Calculated properties

Within PET-MAD-S 1.6 (machine-learned potential), the (11-20) surface of CuInO2 [R3m] (5.2 Å film) is found to have a surface energy of 0.88 J/m².
The (11-20) facet of GaAl3N3P [#156] (5.0 Å thick film) was studied in r²SCAN (remark: doubtful: it includes the strain energy of another functional's geometry), where its surface energy equals 1.30 J/m².